{"formula": "Cu5ZnO8", "sg": "F-43m", "case": "neutral Zn-on-Cu antisite defect (ZnCu) (6-fold site), relative to the pure elements, supercell of 28 atoms", "xc": "r2SCAN+D4", "remark": "doubtful: it includes the strain energy of another functional's geometry", "formation energy E_f [eV]": -1.17}
{"formula": "Ga2Al4N3As3", "sg": "P3m1", "case": "neutral N vacancy (VN) (next to 4 Al), relative to the pure elements, supercell of 36 atoms", "xc": "GGA-PBEsol", "formation energy E_f [eV]": 3.14}
{"formula": "TiCoSn", "sg": "P63/mmc", "case": "neutral Ti-on-Co antisite defect (TiCo), relative to the pure elements, supercell of 36 atoms", "xc": "DFT-LDA", "remark": "doubtful: it includes the strain energy of another functional's geometry", "formation energy E_f [eV]": -0.06}
{"formula": "double perovskite Ca2AlNbO6", "case": "neutral Nb vacancy (VNb), relative to the pure elements, supercell of 40 atoms", "xc": "HSE", "remark": "doubtful: it includes the strain energy of another functional's geometry", "formation energy E_f [eV]": 18.02}